Relaxed structures from a DFT study of these cases:
- a regular Ge-Ge bond with added H near the interface of GeO2 on Ge(001) (model 2)
- a regular Ge-Ge bond near the interface of GeO2 on Ge(001) (model 2)

They can include metastable forms and reference structures, such as a clean host or a free molecule. Learned potentials proposed many of the starting structures, and made any amorphous part.

A periodic cell (Ge124H5O64, charge -1), relaxed in r2SCAN:
193
Lattice="11.3532 0 0 0 11.3532 0 -0.3471 0.6245 28.2975" pbc="T T T"
O 11.122 2.511 0.051
Ge 4.566 4.339 0.123
O 6.231 8.169 0.094
Ge 7.639 1.677 0.192
O 0.713 8.461 0.163
O 4.027 9.805 0.285
O 9.882 10.188 0.87
O 9.558 4.492 1.026
Ge 5.239 8.976 1.311
Ge 2.91 5.743 1.391
Ge 11.095 9.041 1.534
Ge 5.871 2.846 1.553
Ge 8.42 5.718 1.637
Ge 8.73 11.357 1.629
Ge 2.276 0.765 1.728
Ge 0.402 2.449 1.721
Ge 1.39 4.429 2.814
Ge 4.148 7.298 2.823
Ge 9.837 7.321 2.826
Ge 6.935 10.153 2.8
Ge 4.212 1.647 2.95
Ge 1.319 10.24 2.992
Ge 9.954 1.516 3.11
Ge 6.991 4.391 3.075
Ge 11.28 5.862 4.221
Ge 5.599 0.178 4.331
Ge 5.564 5.916 4.348
Ge 2.743 8.701 4.284
Ge 8.351 8.684 4.251
Ge 8.482 2.995 4.409
Ge 2.822 3.12 4.351
Ge 11.294 0.14 4.561
Ge 9.917 4.451 5.743
Ge 1.317 7.272 5.709
Ge 4.191 10.09 5.733
Ge 1.421 1.645 5.791
Ge 7.013 1.585 5.782
Ge 4.175 4.503 5.811
Ge 7.032 7.28 5.76
Ge 9.773 10.053 5.785
Ge 2.802 0.178 7.167
Ge -0.03 3.042 7.188
Ge 5.604 3.037 7.182
Ge 8.465 5.845 7.154
Ge 2.732 5.894 7.196
Ge 11.231 8.649 7.167
Ge 5.611 8.694 7.172
Ge 8.415 11.51 7.205
Ge 1.327 10.118 8.54
Ge 4.197 1.59 8.604
Ge 9.874 1.597 8.576
Ge 1.349 4.449 8.638
Ge 7.038 4.444 8.592
Ge 9.857 7.231 8.623
Ge 4.194 7.286 8.595
Ge 7.011 10.102 8.63
Ge 2.771 3 10.028
Ge 8.454 3.013 9.993
Ge 5.606 5.848 10.022
Ge 8.423 8.647 10.024
Ge 2.762 8.722 9.954
Ge -0.061 11.532 10.003
Ge 5.611 11.542 10.032
Ge -0.079 5.836 10.064
Ge 7.041 1.615 11.433
Ge 4.213 4.395 11.444
Ge 1.408 7.281 11.389
Ge 4.165 10.113 11.404
Ge 9.883 10.062 11.391
Ge 1.347 1.593 11.469
Ge 9.836 4.403 11.464
Ge 7.004 7.253 11.49
Ge 2.809 5.858 12.812
Ge 0.002 8.678 12.8
Ge 8.419 11.452 12.764
Ge -0.096 3.002 12.899
Ge 5.641 3.018 12.904
Ge 8.422 5.801 12.904
Ge 5.52 8.683 12.858
Ge 2.815 11.54 12.859
Ge 9.796 1.475 14.21
Ge 1.334 4.533 14.235
Ge 9.961 7.236 14.19
Ge 1.426 10.069 14.237
Ge 6.908 10.179 14.217
Ge 4.233 1.58 14.319
Ge 6.981 4.447 14.422
Ge 4.109 7.283 14.361
Ge 8.291 8.535 15.364
Ge 2.802 3.123 15.53
Ge 8.386 2.861 15.642
Ge 0.003 11.505 15.557
Ge -0.078 5.88 15.778
Ge 5.91 6.291 15.817
Ge 2.772 8.763 15.832
Ge 5.529 11.457 15.857
O 7.505 7.059 15.971
H 3.652 3.984 16.477
Ge 1.242 1.828 16.823
Ge 5.028 9.15 16.77
O 8.825 9.344 16.839
Ge 10.115 3.999 16.891
Ge 7.012 1.561 17.206
Ge 1.12 7.501 17.254
Ge 10.375 10.067 17.254
O 5.491 6.045 17.546
O 0.052 2.95 17.556
O 0.025 8.753 17.893
O 5.884 2.681 18.112
H 3.647 11.165 18.116
O 9.154 4.246 18.358
O 4.583 8.681 18.514
O 9.927 11.174 18.539
Ge 2.559 0.791 18.561
O 1.698 6.646 18.727
Ge 5.339 7.152 18.912
Ge 8.282 11.71 18.934
O 7.261 10.246 19.033
O 3.365 2.111 19.456
O 1.426 11.208 19.534
Ge 5.071 2.399 19.631
O 6.786 7.569 19.837
Ge 9.674 4.421 19.999
O 4.393 6.184 20.027
O 10.643 5.878 20.091
Ge 1.04 5.935 20.182
O 5.865 0.987 20.312
H 8.482 1.062 20.267
O 1.63 4.283 20.445
Ge 7.227 9.166 20.389
O 10.501 3.037 20.707
O 8.134 4.49 20.794
O 5.292 3.573 20.9
O 8.791 8.99 21.114
Ge 0.9 11.329 21.181
Ge 4.935 5.206 21.36
O 10.549 11.101 21.407
Ge 0.726 3.155 21.462
O 1.363 6.845 21.648
O 1.394 1.573 21.721
O 6.277 9.894 21.697
Ge 5.586 11.487 21.798
O 1.531 9.915 21.992
O 3.88 11.182 21.982
O 3.793 8.191 22.188
O 6.268 5.803 22.328
Ge 9.661 9.918 22.317
Ge 7.764 4.918 22.433
O 3.599 5.265 22.481
Ge 2.788 6.797 22.643
Ge 3.136 9.756 22.616
O 9.135 5.821 23.027
O 0.558 3.83 23.066
O 5.993 1.024 23.226
O 10.373 8.584 23.189
O 7.582 3.495 23.417
O 8.703 10.937 23.381
Ge 9.328 7.345 23.857
O 7.698 8 23.996
Ge 6.651 2.282 24.222
O 0.557 11.055 24.219
O 2.534 7.001 24.365
O 3.014 9.785 24.393
H 1.318 10.464 24.353
Ge 0.957 3.336 24.687
O 2.602 2.731 24.765
Ge 8.437 11.223 25.082
O 5.404 3.029 25.203
O 7.813 1.496 25.264
O 10.252 7.067 25.294
O 5.078 8.153 25.317
Ge 3.33 8.277 25.278
O -0.112 2.152 25.408
Ge 6.794 8.495 25.413
O 0.773 4.815 25.572
O 7.158 10.187 25.7
Ge 0.116 11.796 25.729
Ge 3.851 2.798 25.979
O 9.859 11.177 26.113
Ge 10.787 5.71 26.223
O 9.374 4.713 26.533
O 7.501 7.495 26.662
O 2.489 8.275 26.799
O 3.907 1.32 26.935
O 1.329 11.393 26.93
O 3.466 4.138 27.039
H 6.608 1.791 27.239
O 5.331 6.099 27.646
O 0.118 6.457 27.64
Ge 2.725 11.814 27.947
Ge 1.34 7.674 28.021
Ge 9.17 3.859 28.058
Ge 6.617 7.203 28.146

A periodic cell (Ge124H5O64, charge +1), relaxed in r2SCAN:
193
Lattice="11.3532 0 0 0 11.3532 0 -0.3471 0.6245 28.2975" pbc="T T T"
O 11.109 2.528 0.054
Ge 4.568 4.32 0.091
O 6.177 8.171 0.083
Ge 7.633 1.672 0.173
O 0.671 8.4 0.167
O 3.951 9.769 0.315
O 9.865 10.175 0.864
O 9.534 4.506 1.023
Ge 5.195 8.96 1.317
Ge 2.908 5.693 1.43
Ge 5.856 2.831 1.54
Ge 11.07 9.023 1.533
Ge 8.392 5.723 1.642
Ge 8.707 11.344 1.615
Ge 2.239 0.759 1.743
Ge 0.371 2.447 1.729
Ge 1.365 4.409 2.843
Ge 4.125 7.283 2.84
Ge 9.809 7.318 2.841
Ge 6.904 10.148 2.795
Ge 4.187 1.643 2.946
Ge 1.29 10.229 2.998
Ge 9.919 1.508 3.106
Ge 6.964 4.386 3.069
Ge 11.256 5.861 4.233
Ge 5.575 0.177 4.331
Ge 2.718 8.697 4.293
Ge 8.319 8.687 4.256
Ge 8.456 2.995 4.407
Ge 2.8 3.104 4.367
Ge 5.545 5.911 4.355
Ge 11.262 0.136 4.559
Ge 1.29 7.275 5.719
Ge 4.163 10.096 5.743
Ge 1.388 1.637 5.798
Ge 6.987 1.591 5.781
Ge 4.149 4.505 5.814
Ge 9.888 4.451 5.75
Ge 7.002 7.285 5.769
Ge 9.742 10.057 5.788
Ge 2.773 0.186 7.182
Ge 8.39 0.167 7.205
Ge -0.055 3.043 7.195
Ge 5.581 3.048 7.181
Ge 2.707 5.897 7.2
Ge 8.44 5.856 7.158
Ge 5.578 8.699 7.185
Ge 11.206 8.659 7.169
Ge 4.169 1.619 8.607
Ge 9.848 1.601 8.585
Ge 1.324 4.457 8.643
Ge 7.011 4.456 8.593
Ge 9.833 7.245 8.625
Ge 4.157 7.289 8.611
Ge 1.299 10.123 8.553
Ge 6.983 10.121 8.629
Ge 2.752 3.029 10.047
Ge 8.431 3.032 9.99
Ge 5.58 5.856 10.031
Ge 2.722 8.726 9.974
Ge 8.4 8.669 10.017
Ge -0.084 11.54 10.018
Ge 5.583 11.573 10.024
Ge -0.103 5.85 10.061
Ge 6.998 1.66 11.428
Ge 1.347 7.302 11.415
Ge 4.141 10.143 11.385
Ge 9.841 10.084 11.407
Ge 1.331 1.609 11.472
Ge 4.175 4.441 11.489
Ge 9.819 4.416 11.459
Ge 6.976 7.282 11.473
Ge 8.383 11.513 12.749
Ge -0.081 8.674 12.839
Ge 5.508 8.732 12.827
Ge -0.098 3.029 12.894
Ge 5.61 3.048 12.941
Ge 8.397 5.832 12.875
Ge 2.764 5.92 12.859
Ge 2.795 11.541 12.858
Ge 9.781 1.516 14.182
Ge 1.393 10.07 14.224
Ge 6.942 10.169 14.189
Ge 4.224 1.549 14.34
Ge 1.329 4.533 14.266
Ge 9.897 7.205 14.253
Ge 4.133 7.349 14.344
Ge 6.997 4.489 14.416
Ge 8.268 8.568 15.422
Ge -0.051 11.493 15.52
Ge 8.412 2.92 15.626
Ge 2.803 3.106 15.555
Ge -0.104 5.859 15.816
Ge 5.849 6.299 15.776
Ge 2.685 8.701 15.821
Ge 5.65 11.476 15.832
O 7.091 7.487 16.185
H 3.628 3.95 16.538
Ge 1.178 1.811 16.765
O 8.86 9.355 16.884
Ge 10.102 4.006 16.969
Ge 7.106 1.591 17.17
Ge 1.079 7.456 17.303
Ge 4.1 10.113 17.262
Ge 10.409 10.074 17.277
O 5.222 6.194 17.452
O 0.059 2.946 17.573
O 0.062 8.771 17.945
O 5.97 2.72 18.058
Ge 2.544 0.518 18.326
O 9.182 4.218 18.472
O 4.573 8.928 18.524
O 10.019 11.222 18.554
O 1.713 6.564 18.725
Ge 5.307 7.35 18.779
Ge 8.386 0.446 18.912
O 7.306 10.395 18.978
O 3.38 2.204 19.131
H 2.781 2.923 19.463
O 1.638 11.025 19.546
Ge 5.144 2.454 19.552
O 6.814 7.72 19.605
O 4.432 6.388 19.977
Ge 9.828 4.215 20.086
O 5.472 0.868 20.168
O 10.81 5.66 20.248
Ge 1.202 5.824 20.229
H 8.489 1.175 20.251
Ge 7.282 9.26 20.29
O 1.855 4.147 20.44
O 10.775 2.798 20.521
O 5.264 3.685 20.735
O 8.852 9.068 20.999
O 8.405 4.048 21.061
Ge 5.101 5.362 21.217
Ge 1.085 11.241 21.196
O 10.732 11.055 21.39
Ge 0.883 3.016 21.452
O 1.696 1.49 21.592
O 1.584 6.768 21.642
O 6.311 9.969 21.59
Ge 5.674 11.574 21.794
O 6.576 5.934 21.927
O 1.806 9.916 22.036
O 3.971 8.253 22.336
Ge 9.725 9.924 22.259
Ge 7.903 4.936 22.47
O 3.895 5.351 22.471
O 4.173 11.286 22.62
O 6.478 1.491 22.652
Ge 2.983 6.82 22.69
Ge 3.324 9.794 22.864
O 0.538 3.679 23.01
O 9.276 5.88 22.962
O 10.415 8.593 23.142
O 8.743 10.945 23.286
O 7.416 3.903 23.772
Ge 9.386 7.371 23.864
O 7.734 7.964 23.994
Ge 6.693 2.371 24.151
O 0.594 11.085 24.195
O 2.62 6.92 24.395
H 1.269 10.406 24.369
O 2.962 9.703 24.588
Ge 0.902 3.296 24.686
O 2.533 2.681 24.77
Ge 8.439 11.217 24.99
O 7.829 1.498 25.141
O 5.296 2.785 25.09
O 10.272 7.112 25.325
O 5.113 8.102 25.307
O -0.177 2.128 25.41
Ge 3.362 8.173 25.39
Ge 6.819 8.482 25.404
O 0.706 4.829 25.45
O 7.116 10.207 25.556
Ge 0.091 11.772 25.719
Ge 3.799 2.725 25.969
O 9.833 11.122 26.048
Ge 10.769 5.709 26.218
O 9.357 4.717 26.524
O 7.528 7.551 26.698
O 2.548 8.115 26.909
O 3.841 1.28 26.963
O 3.503 4.125 26.98
O 1.256 11.358 26.956
H 6.619 1.809 27.198
O 5.335 6.093 27.631
O 0.141 6.366 27.652
Ge 2.659 11.778 27.971
Ge 9.155 3.872 28.058
Ge 1.315 7.606 28.092
Ge 6.598 7.22 28.15

A periodic cell (Ge124H5O64, charge +1), relaxed in r2SCAN:
193
Lattice="11.3532 0 0 0 11.3532 0 -0.3471 0.6245 28.2975" pbc="T T T"
O 11.102 2.506 0.06
Ge 4.561 4.322 0.093
O 6.192 8.167 0.095
Ge 7.622 1.663 0.182
O 0.657 8.392 0.164
O 3.972 9.777 0.315
O 9.855 10.167 0.873
O 9.532 4.489 1.026
Ge 5.201 8.956 1.322
Ge 2.899 5.691 1.429
Ge 5.848 2.83 1.543
Ge 11.062 9.015 1.534
Ge 8.391 5.711 1.637
Ge 8.7 11.338 1.621
Ge 2.239 0.752 1.741
Ge 0.368 2.436 1.732
Ge 1.36 4.402 2.84
Ge 4.119 7.279 2.838
Ge 9.803 7.309 2.839
Ge 6.9 10.142 2.801
Ge 4.182 1.64 2.947
Ge 1.286 10.222 2.994
Ge 9.914 1.502 3.109
Ge 6.96 4.382 3.07
Ge 11.249 5.852 4.23
Ge 5.567 0.172 4.33
Ge 2.712 8.69 4.292
Ge 8.313 8.678 4.255
Ge 8.449 2.989 4.407
Ge 2.793 3.099 4.366
Ge 5.539 5.906 4.353
Ge 11.257 0.126 4.557
Ge 9.881 4.446 5.748
Ge 1.282 7.267 5.716
Ge 4.155 10.092 5.74
Ge 1.381 1.631 5.795
Ge 6.977 1.584 5.78
Ge 4.142 4.499 5.811
Ge 6.995 7.279 5.767
Ge 9.734 10.049 5.785
Ge 2.763 0.179 7.178
Ge 8.38 0.159 7.202
Ge -0.063 3.036 7.191
Ge 5.57 3.039 7.178
Ge 8.432 5.849 7.155
Ge 2.698 5.889 7.196
Ge 11.194 8.65 7.164
Ge 5.571 8.694 7.18
Ge 1.284 10.117 8.543
Ge 4.157 1.61 8.605
Ge 9.836 1.596 8.578
Ge 1.315 4.449 8.641
Ge 7 4.45 8.585
Ge 9.824 7.237 8.625
Ge 4.147 7.286 8.601
Ge 6.975 10.112 8.63
Ge 2.739 3.019 10.047
Ge 8.421 3.029 9.982
Ge 5.568 5.852 10.016
Ge 2.705 8.718 9.96
Ge 8.391 8.659 10.021
Ge -0.099 11.534 10.008
Ge 5.571 11.563 10.021
Ge -0.11 5.842 10.061
Ge 6.989 1.654 11.415
Ge 1.342 7.297 11.413
Ge 4.114 10.134 11.372
Ge 9.835 10.077 11.405
Ge 1.305 1.602 11.468
Ge 4.165 4.442 11.474
Ge 9.81 4.409 11.456
Ge 6.961 7.266 11.47
Ge 8.372 11.508 12.737
Ge -0.082 8.668 12.84
Ge 5.472 8.709 12.807
Ge 2.769 11.532 12.848
Ge -0.122 3.019 12.897
Ge 5.605 3.056 12.915
Ge 8.393 5.827 12.877
Ge 2.752 5.905 12.858
Ge 6.902 10.159 14.14
Ge 9.763 1.499 14.188
Ge 1.384 10.063 14.24
Ge 4.185 1.586 14.289
Ge 1.31 4.526 14.263
Ge 9.892 7.207 14.254
Ge 7.008 4.458 14.412
Ge 4.127 7.321 14.356
Ge 8.243 8.584 15.383
Ge -0.054 11.503 15.525
Ge 2.784 3.112 15.557
Ge 8.393 2.881 15.656
Ge 5.6 11.5 15.741
Ge -0.128 5.838 15.817
Ge 5.882 6.275 15.761
Ge 2.657 8.646 15.834
O 7.118 7.467 16.183
H 3.633 3.952 16.521
Ge 1.187 1.795 16.773
O 8.77 9.473 16.809
Ge 10.088 3.981 16.981
Ge 3.992 10.23 17.129
Ge 7.016 1.572 17.175
Ge 1.01 7.453 17.321
Ge 10.35 10.101 17.262
O 5.312 6.15 17.474
O 0.042 2.917 17.559
O -0.063 8.744 17.904
O 5.924 2.692 18.075
O 5.053 9.008 18.301
Ge 2.569 0.593 18.377
O 9.187 4.239 18.481
H 5.897 9.547 18.484
O 9.909 11.183 18.577
O 1.671 6.675 18.78
Ge 5.491 7.248 18.811
Ge 8.261 11.73 18.908
O 7.233 10.245 19.041
O 3.342 2.024 19.118
Ge 4.999 2.37 19.526
O 1.603 11.022 19.519
O 6.923 7.667 19.727
O 4.469 6.446 19.979
Ge 9.841 4.245 20.098
O 5.58 0.855 20.206
O 10.748 5.743 20.25
H 8.371 1.053 20.271
Ge 1.139 5.928 20.284
O 10.832 2.854 20.491
O 1.853 4.322 20.522
Ge 7.363 9.213 20.46
O 5.173 3.649 20.678
O 8.416 4.04 21.067
O 8.955 9.106 21.075
Ge 5.025 5.298 21.205
Ge 1.124 11.306 21.178
Ge 0.953 3.084 21.413
O 10.774 11.112 21.43
O 1.737 1.543 21.592
O 1.543 6.925 21.662
O 6.362 9.969 21.693
Ge 5.731 11.6 21.841
O 6.501 5.851 21.939
O 1.847 9.996 22.047
Ge 9.825 9.982 22.35
O 3.813 5.386 22.445
O 3.98 8.301 22.356
Ge 7.887 4.929 22.465
O 6.538 1.509 22.703
Ge 2.957 6.885 22.688
O 4.233 11.319 22.673
O 9.235 5.939 22.903
Ge 3.345 9.847 22.897
O 0.531 3.663 23.001
O 10.456 8.613 23.216
O 8.79 10.975 23.347
O 7.482 3.914 23.811
Ge 9.38 7.385 23.866
O 7.735 8.004 23.994
Ge 6.73 2.398 24.198
O 0.541 11.042 24.214
O 2.623 6.955 24.401
H 1.228 10.372 24.371
O 2.96 9.737 24.614
Ge 0.916 3.288 24.664
O 2.555 2.685 24.759
Ge 8.456 11.239 25.048
O 5.319 2.83 25.111
O 7.842 1.518 25.208
O 10.242 7.077 25.329
O 5.114 8.136 25.322
O -0.145 2.121 25.419
O 0.713 4.816 25.447
Ge 3.363 8.2 25.403
Ge 6.823 8.503 25.413
O 7.128 10.224 25.592
Ge 0.1 11.768 25.741
Ge 3.808 2.737 25.968
O 9.841 11.145 26.115
Ge 10.77 5.683 26.214
O 9.358 4.691 26.527
O 7.526 7.548 26.692
O 2.553 8.122 26.925
O 3.856 1.291 26.963
O 3.49 4.127 26.988
O 1.286 11.343 26.953
H 6.595 1.793 27.218
O 5.328 6.094 27.631
O 0.14 6.356 27.643
Ge 2.679 11.783 27.969
Ge 9.15 3.854 28.061
Ge 6.6 7.212 28.146
Ge 1.306 7.6 28.088

A periodic cell (Ge124H5O64, charge +1), relaxed in r2SCAN:
193
Lattice="11.3532 0 0 0 11.3532 0 -0.3471 0.6245 28.2975" pbc="T T T"
O 11.123 2.543 0.073
Ge 4.555 4.369 0.139
O 6.168 8.187 0.091
O 0.615 8.393 0.139
Ge 7.653 1.698 0.196
O 3.955 9.784 0.358
O 9.871 10.204 0.868
O 9.557 4.566 0.976
Ge 5.215 8.983 1.346
Ge 2.908 5.769 1.42
Ge 11.068 9.038 1.529
Ge 5.863 2.858 1.55
Ge 8.396 5.744 1.636
Ge 8.725 11.374 1.637
Ge 0.382 2.476 1.748
Ge 2.241 0.783 1.771
Ge 1.375 4.453 2.832
Ge 9.807 7.34 2.844
Ge 6.92 10.174 2.809
Ge 4.137 7.313 2.861
Ge 4.198 1.665 2.957
Ge 1.294 10.238 3.002
Ge 9.937 1.53 3.127
Ge 6.983 4.401 3.077
Ge 11.257 5.881 4.234
Ge 5.581 0.195 4.342
Ge 2.723 8.717 4.308
Ge 8.324 8.704 4.266
Ge 8.465 3.01 4.422
Ge 2.809 3.137 4.362
Ge 5.556 5.923 4.361
Ge 11.273 0.145 4.57
Ge 1.294 7.288 5.724
Ge 6.993 1.603 5.791
Ge 1.401 1.656 5.796
Ge 4.159 4.519 5.822
Ge 9.897 4.468 5.758
Ge 7.007 7.299 5.776
Ge 4.169 10.113 5.753
Ge 9.748 10.069 5.797
Ge 2.78 0.203 7.186
Ge 8.394 0.176 7.213
Ge -0.048 3.052 7.198
Ge 5.585 3.056 7.188
Ge 2.71 5.907 7.204
Ge 8.444 5.867 7.164
Ge 5.581 8.709 7.192
Ge 11.209 8.668 7.175
Ge 4.176 1.625 8.616
Ge 9.854 1.609 8.589
Ge 1.33 4.462 8.648
Ge 7.017 4.462 8.596
Ge 4.16 7.296 8.615
Ge 9.837 7.252 8.632
Ge 1.302 10.133 8.551
Ge 6.987 10.127 8.636
Ge 5.59 0.224 10.032
Ge 8.436 3.037 9.994
Ge 5.581 5.856 10.031
Ge 2.72 8.732 9.972
Ge 8.4 8.672 10.022
Ge -0.082 11.543 10.02
Ge 2.754 3.03 10.052
Ge -0.101 5.852 10.066
Ge 7.01 1.661 11.436
Ge 1.349 7.304 11.416
Ge 4.136 10.146 11.38
Ge 9.843 10.084 11.408
Ge 1.331 1.609 11.476
Ge 4.181 4.435 11.489
Ge 9.823 4.417 11.466
Ge 6.976 7.277 11.473
Ge -0.083 8.673 12.84
Ge 5.495 8.722 12.812
Ge 8.393 11.511 12.759
Ge -0.101 3.021 12.901
Ge 5.615 3.043 12.944
Ge 8.397 5.83 12.882
Ge 2.763 5.909 12.852
Ge 2.796 11.541 12.86
Ge 9.794 1.503 14.206
Ge 1.388 10.069 14.22
Ge 6.93 10.153 14.164
Ge 4.232 1.542 14.341
Ge 1.337 4.518 14.264
Ge 9.899 7.2 14.259
Ge 4.13 7.333 14.333
Ge 7.002 4.481 14.424
Ge 8.254 8.566 15.406
Ge -0.008 11.512 15.547
Ge 8.398 2.895 15.641
Ge 2.824 3.108 15.559
Ge -0.108 5.83 15.809
Ge 5.849 6.295 15.774
Ge 2.67 8.675 15.796
Ge 5.638 11.434 15.819
O 7.095 7.478 16.19
H 3.663 3.966 16.517
Ge 1.249 1.803 16.814
O 8.816 9.434 16.832
Ge 10.113 3.967 16.964
Ge 7.071 1.56 17.172
Ge 4.05 10.09 17.232
Ge 1.054 7.441 17.283
Ge 10.395 10.074 17.258
O 5.204 6.192 17.444
O 0.081 2.929 17.571
O -0.02 8.712 17.913
O 5.874 2.649 18.022
Ge 2.642 0.514 18.361
O 9.216 4.172 18.492
O 4.516 8.922 18.524
O 9.991 11.169 18.572
O 1.687 6.594 18.739
Ge 5.248 7.347 18.77
Ge 8.369 0.441 18.927
O 7.248 10.414 19.018
O 3.463 1.722 19.417
O 1.521 10.944 19.415
Ge 5.091 2.351 19.544
O 6.746 7.736 19.608
O 4.368 6.389 19.968
Ge 9.905 4.12 20.08
H 8.591 1.179 20.237
Ge 1.222 5.845 20.244
O 10.84 5.585 20.313
Ge 7.195 9.266 20.311
O 6.013 1.125 20.398
O 10.933 2.718 20.443
O 1.962 4.224 20.517
O 5.109 3.654 20.675
O 8.765 9.049 21.02
Ge 0.939 11.029 21.024
O 8.559 3.877 21.142
Ge 5.071 5.317 21.151
Ge 0.993 3.054 21.388
O 10.629 11.059 21.397
O 1.668 1.348 21.565
H 2.631 1.189 21.732
O 6.632 5.854 21.708
O 1.588 6.785 21.665
O 6.262 9.962 21.662
Ge 5.647 11.578 21.829
O 1.644 9.793 21.993
O 3.901 11.283 22.008
O 3.975 8.269 22.209
Ge 9.617 9.911 22.277
Ge 7.885 4.864 22.403
O 3.974 5.391 22.511
Ge 3.021 6.835 22.662
Ge 3.252 9.784 22.661
O 0.578 3.479 22.995
O 9.186 5.831 23.036
O 10.344 8.589 23.139
O 5.979 1.099 23.278
O 8.698 10.996 23.29
O 7.171 3.818 23.578
Ge 9.322 7.359 23.876
O 7.697 8.022 24
O 0.707 11.209 24.199
Ge 6.618 2.356 24.305
O 2.652 7.041 24.355
O 3.079 9.836 24.415
H 1.439 10.585 24.359
Ge 0.976 3.299 24.696
O 2.645 2.766 24.763
Ge 8.461 11.282 25.009
O 7.937 1.597 25.162
O 0.704 4.9 25.272
O 10.228 7.128 25.328
O 5.117 8.211 25.335
Ge 3.375 8.319 25.323
O 5.412 2.943 25.411
Ge 6.827 8.556 25.433
O -0.055 2.181 25.544
O 7.169 10.269 25.627
Ge 0.152 11.799 25.745
O 9.892 11.142 26.008
Ge 3.812 2.784 26.073
Ge 10.807 5.723 26.169
O 9.422 4.699 26.496
O 7.514 7.575 26.699
O 2.479 8.323 26.799
O 3.823 1.291 26.987
O 1.288 11.315 26.981
O 3.395 4.141 27.096
H 6.643 1.784 27.243
O 5.315 6.114 27.622
O 0.264 6.358 27.566
Ge 9.181 3.896 28.048
Ge 1.346 7.677 28.026
Ge 2.66 11.787 28.014
Ge 6.583 7.235 28.151
